Simulation summary

With LAK, we obtain for tetragonal V2TaGe2 [P4/mbm] (-1% uniaxial strain parallel to [100]) a DOS near E_F (about ±0.2 eV) of 0.644 states/eV per atom, an E_strain of -1.975 meV atom⁻¹ and a uniaxial stress (tension positive) of 0.399 GPa.
Calculations on monoclinic Al7Cu6Pt [P2/m] with HSE yield a DOS near E_F (about ±0.4 eV) of 0.206 states/eV per atom.
Calculations on monoclinic Al6CuRu2 [C2/m] (C2/m ordering) with HSE yield a DOS near E_F (about ±0.4 eV) of 0.382 states/eV per atom.
With r2SCAN+SOC, we obtain for tetragonal In2V3Ta3 [I4mm] a volume per atom of 17.1 Å^3/atom.